Simulation summary

compound; method; average hole effective mass (HSE06) [m₀]; measured
β-GaN; HSE06 with spin-orbit coupling where it matters, averaged at 300 K, over all directions; 0.96; GaN (wurtzite, P63mc): hole mass 0.8 m_e